Crystal & Symmetry & Functional & Calculated energy gap [eV] \\
\hline
rhombohedral MgGa4P4S & R3m, rhombohedral & RS-DDH & 2.1 \\